Formula; Space group; Case; Functional; Remark; Average ε∞; Direction-averaged n(0)
InGaAlBAs4; I-4, No. 82; in the unit cell of InGaAlBP4; PBEsol; doubtful; 12.07; 3.474